First-principles data

When a C_N center in triclinic TiBa₄N₄ (No. 2) (site 2i at 0.08 0.64 0.14) is calculated with r2SCAN with HSE06 band edges, the zero-phonon line (ZPL) for hole capture at q = -1 is 0.98 eV, the lattice reorganization energy λ (h⁺ capture, initial q = -1) is 0.35 eV, the ⟨ħω⟩ (h⁺ capture, initial q = -1) is 47 meV, the lower bound to the Huang-Rhys S factor for hole capture at a centre in charge state -1 is 7.3, the classical hole capture barrier (q = -1) is 0.30 eV and the emission peak energy for radiative hole capture in charge state -1 is 0.64 eV.
When O on F's site in MgAu2F8 (P21/c) (site 4e at 0.07 0.1 0.19) is calculated with r2SCAN with HSE06 band edges, the zero-phonon line (ZPL) for hole capture at q = -1 is 3.57 eV, the lattice reorganization energy λ (h⁺ capture, initial q = -1) is 0.56 eV, the ⟨ħω⟩ (h⁺ capture, initial q = -1) is 56 meV, the lower bound to the Huang-Rhys S factor for hole capture at a centre in charge state -1 is 9.9, the classical hole capture barrier (q = -1) is 4.07 eV and the emission peak energy for radiative hole capture in charge state -1 is 3.01 eV.
We ran r2SCAN with HSE06 band edges on Sn on In's site in wolframite-type InVO4 (P2/c) (remark: further charges may be stable) and found that its zero-phonon line (ZPL) for hole capture at q = 0 is 2.69 eV, its lattice reorganization energy λ (h⁺ capture, initial q = 0) is 0.42 eV, its ⟨ħω⟩ (h⁺ capture, initial q = 0) is 79 meV, its lower bound to the Huang-Rhys S factor for hole capture at a centre in charge state 0 is 5.3, its classical hole capture barrier (q = 0) is 3.11 eV and its emission peak energy for radiative hole capture in charge state 0 is 2.27 eV.
We ran r2SCAN+rVV10 with HSE06 band edges on interstitial Pb in Pb2Ti3O8 (C2/m) (remark: further charges may be stable) and found that its zero-phonon line (ZPL) for hole capture at q = +1 is 1.71 eV, its lattice reorganization energy λ (h⁺ capture, initial q = +1) is 0.55 eV, its ⟨ħω⟩ (h⁺ capture, initial q = +1) is 44 meV, its classical hole capture barrier (q = +1) is 0.62 eV, its emission peak energy for radiative hole capture in charge state +1 is 1.16 eV and its FWHM at 300 K of the luminescence from hole capture by a centre of charge +1 is 0.44 eV.